gaseous AlCl3(NH3), name: amminetrichloroaluminium
functional: ωB97M-V//ωB97X-D3(BJ)
remark: not checked against measurements
vertical ionization potential: 10.97 eV
adiabatic ionization energy (AIE): 10.30 eV
E(neutral) − E(anion) with both at the neutral equilibrium geometry: 0.04 eV
adiabatic electron affinity EA_ad: 0.22 eV
vertical electron detachment energy of the anion: 0.28 eV

gaseous HSCH2CH2SH, name: 1,2-ethanedithiol
functional: PBE0-D3(BJ)//ωB97X-D3(BJ)
vertical ionization potential: 8.95 eV
adiabatic ionization energy (AIE): 8.32 eV

gaseous Al(NMe2)3, name: tris(dimethylamido)aluminium
functional: PBE0-D3(BJ)//ωB97X-D3(BJ)
vertical ionization potential: 7.45 eV

gaseous Cu(C2H4), name: (ethylene)copper
functional: ωB97M-V//ωB97X-D3(BJ)
remark: not checked against measurements
vertical ionization potential: 6.20 eV
adiabatic ionization energy (AIE): 5.81 eV
E(neutral) − E(anion) with both at the neutral equilibrium geometry: 0.36 eV
adiabatic electron affinity (anion is a weakly bound complex of fragments): 0.98 eV
anion VDE (anion is a weakly bound complex of fragments): 1.19 eV

gaseous GeClBr3, name: tribromochlorogermane
functional: B2GP-PLYP-D3(BJ)//ωB97X-D3(BJ)
vertical ionization potential: 10.86 eV

gaseous SnMe2I, name: iododimethyltin
functional: CCSD(T)//ωB97X-D3(BJ)
remark: not checked against measurements
vertical ionization potential: 7.58 eV
adiabatic ionization energy (AIE): 6.81 eV
adiabatic electron affinity EA_ad: 2.50 eV

gaseous MoCp2Br, name: bromobis(cyclopentadienyl)molybdenum
functional: PBE0-D3(BJ)//ωB97X-D3(BJ)
remark: not checked against measurements
vertical ionization potential: 6.30 eV
E(neutral) − E(anion) with both at the neutral equilibrium geometry: 0.76 eV
adiabatic electron affinity EA_ad: 1.11 eV
vertical electron detachment energy of the anion: 1.35 eV

gaseous TeMe(SH), name: methyl(sulfanyl)tellurium
functional: CCSD(T)//ωB97X-D3(BJ)
remark: not checked against measurements
vertical ionization potential: 8.35 eV
adiabatic ionization energy (AIE): 7.98 eV
adiabatic electron affinity EA_ad: 0.81 eV
vertical electron detachment energy of the anion: 1.60 eV

gaseous Ni(EtCp)H, name: (ethylcyclopentadienyl)hydridonickel
functional: PBE0-D3(BJ)//ωB97X-D3(BJ)
remark: not checked against measurements
vertical ionization potential: 7.96 eV
adiabatic ionization energy (AIE): 7.53 eV
vertical electron detachment energy of the anion: 1.43 eV

gaseous ReMe4, name: tetramethylrhenium
functional: r²SCAN-D4//ωB97X-D3(BJ)
vertical ionization potential: 5.98 eV

gaseous AsO(OH)2, name: dihydroxooxoarsenic
functional: PBE0-D3(BJ)//ωB97X-D3(BJ)
remark: not checked against measurements
vertical ionization potential: 10.36 eV
adiabatic ionization energy (AIE): 9.10 eV
E(neutral) − E(anion) with both at the neutral equilibrium geometry: 2.48 eV
adiabatic electron affinity EA_ad: 3.18 eV
vertical electron detachment energy of the anion: 3.49 eV

gaseous In(C5Me5)Me2, name: dimethyl(pentamethylcyclopentadienyl)indium
functional: B2GP-PLYP-D3(BJ)//ωB97X-D3(BJ)
remark: not checked against measurements
vertical ionization potential: 7.03 eV
adiabatic ionization energy (AIE): 6.57 eV
adiabatic electron affinity EA_ad (anion undergoes rearrangement): 0.46 eV
VDE (rearranged anion): 1.30 eV

gaseous Mg(iPr)Cl, name: chloro(isopropyl)magnesium
functional: PBE0-D3(BJ)//ωB97X-D3(BJ)
remark: not checked against measurements
vertical ionization potential: 8.59 eV
adiabatic ionization energy (AIE): 7.87 eV
adiabatic electron affinity EA_ad: 0.70 eV
vertical electron detachment energy of the anion: 1.24 eV

gaseous MoHF4, name: tetrafluorohydridomolybdenum
functional: ωB97M-V//ωB97X-D3(BJ)
remark: not checked against measurements
vertical ionization potential: 10.42 eV
E(neutral) − E(anion) with both at the neutral equilibrium geometry: 2.16 eV
adiabatic electron affinity EA_ad: 3.21 eV
vertical electron detachment energy of the anion: 3.84 eV

gaseous Nb(NtBu)Cl3, name: (tert-butylimido)trichloroniobium
functional: B2GP-PLYP-D3(BJ)//ωB97X-D3(BJ)
remark: not checked against measurements
vertical ionization potential: 10.12 eV
adiabatic ionization energy (AIE): 9.53 eV
E(neutral) − E(anion) with both at the neutral equilibrium geometry: 0.84 eV
adiabatic electron affinity EA_ad: 1.45 eV
vertical electron detachment energy of the anion: 1.87 eV

gaseous Fe(CO)3(CNMe), name: tricarbonyl(methyl isocyanide)iron
functional: ωB97M-V//ωB97X-D3(BJ)
remark: not checked against measurements; a ground state's spin is unsure
vertical ionization potential: 6.83 eV
adiabatic ionization energy (AIE): 6.15 eV
adiabatic electron affinity EA_ad: 1.32 eV

gaseous NI2, name: nitrogen diiodide
functional: ωB97M-V//ωB97X-D3(BJ)
remark: not checked against measurements; spin-contaminated
vertical ionization potential: 9.00 eV

gaseous AlH(OSiMe3), name: hydrido(trimethylsiloxo)aluminium
functional: ωB97M-V//ωB97X-D3(BJ)
remark: not checked against measurements
vertical ionization potential: 7.49 eV
adiabatic ionization energy (rearranged cation): 6.32 eV
E(neutral) − E(anion) with both at the neutral equilibrium geometry: 0.84 eV
adiabatic electron affinity EA_ad: 1.30 eV
vertical electron detachment energy of the anion: 1.71 eV

gaseous Ni(allyl), name: (allyl)nickel
functional: PBE0-D3(BJ)//ωB97X-D3(BJ)
remark: not checked against measurements
vertical ionization potential: 6.87 eV
adiabatic ionization energy (AIE): 6.76 eV
E(neutral) − E(anion) with both at the neutral equilibrium geometry: 0.66 eV
adiabatic electron affinity EA_ad: 0.70 eV
vertical electron detachment energy of the anion: 0.76 eV

gaseous Ir(OAc)3, name: tris(acetato)iridium
functional: PBE0-D3(BJ)//ωB97X-D3(BJ)
remark: not checked against measurements
vertical ionization potential: 7.93 eV
adiabatic ionization energy (AIE): 7.73 eV
adiabatic electron affinity EA_ad: 1.25 eV
vertical electron detachment energy of the anion: 2.90 eV

gaseous SrCp, name: (cyclopentadienyl)strontium
functional: r²SCAN-D4//ωB97X-D3(BJ)
remark: not checked against measurements
vertical ionization potential: 4.87 eV
adiabatic ionization energy (AIE): 4.82 eV
E(neutral) − E(anion) with both at the neutral equilibrium geometry: 0.58 eV
adiabatic electron affinity EA_ad: 0.66 eV
vertical electron detachment energy of the anion: 0.68 eV

gaseous GaClI2, name: chlorodiiodogallium
functional: ωB97M-V//ωB97X-D3(BJ)
vertical ionization potential: 9.89 eV

gaseous La(NH2), name: amidolanthanum
functional: r²SCAN-D4//ωB97X-D3(BJ)
remark: not checked against measurements; not a one-electron transition, so may not be a spectrum's first strong band
vertical ionization potential: 5.22 eV

gaseous Sb(SiMe3)2, name: bis(trimethylsilyl)antimony
functional: PBE0-D3(BJ)//ωB97X-D3(BJ)
remark: not checked against measurements
vertical ionization potential: 7.39 eV
E(neutral) − E(anion) with both at the neutral equilibrium geometry: 1.48 eV
adiabatic electron affinity EA_ad: 1.67 eV
vertical electron detachment energy of the anion: 1.84 eV

gaseous Ru(MeCp)2, name: bis(methylcyclopentadienyl)ruthenium
functional: ωB97M-V//ωB97X-D3(BJ)
vertical ionization potential: 7.12 eV

gaseous IF2, name: iodine difluoride
functional: CCSD(T)//ωB97X-D3(BJ)
remark: not checked against measurements
vertical ionization potential: 11.04 eV
adiabatic ionization energy (AIE): 9.74 eV
E(neutral) − E(anion) with both at the neutral equilibrium geometry: 3.46 eV
adiabatic electron affinity EA_ad: 4.04 eV
vertical electron detachment energy of the anion: 4.17 eV

gaseous Si(GeH3)F3, name: trifluoro(germyl)silane
functional: ωB97M-V//ωB97X-D3(BJ)
vertical ionization potential: 11.60 eV

gaseous NH, name: imidogen
functional: PBE0-D3(BJ)//ωB97X-D3(BJ)
remark: not checked against measurements
vertical ionization potential: 13.74 eV
E(neutral) − E(anion) with both at the neutral equilibrium geometry: 0.23 eV
adiabatic electron affinity EA_ad: 0.23 eV
vertical electron detachment energy of the anion: 0.23 eV

gaseous GeH(vinyl), name: hydrido(vinyl)germanium
functional: PBE0-D3(BJ)//ωB97X-D3(BJ)
remark: not checked against measurements
vertical ionization potential: 8.66 eV
adiabatic ionization energy (rearranged cation): 7.17 eV
E(neutral) − E(anion) with both at the neutral equilibrium geometry: 0.96 eV
adiabatic electron affinity EA_ad: 1.06 eV
vertical electron detachment energy of the anion: 1.07 eV

gaseous NbI3, name: niobium triiodide
functional: B2GP-PLYP-D3(BJ)//ωB97X-D3(BJ)
remark: not checked against measurements
vertical ionization potential: 7.16 eV
adiabatic ionization energy (AIE): 7.15 eV
adiabatic electron affinity EA_ad: 2.38 eV

gaseous Zn(OEt), name: ethoxozinc
functional: CCSD(T)//ωB97X-D3(BJ)
remark: not checked against measurements
vertical ionization potential: 8.27 eV
E(neutral) − E(anion) with both at the neutral equilibrium geometry: 1.49 eV
adiabatic electron affinity EA_ad: 1.71 eV
vertical electron detachment energy of the anion: 1.99 eV

gaseous CF2=C=CF2, name: tetrafluoroallene
functional: r²SCAN-D4//ωB97X-D3(BJ)
remark: this method's mean absolute error is over its lab check's limit
vertical ionization potential: 10.64 eV
adiabatic electron affinity EA_ad: 0.72 eV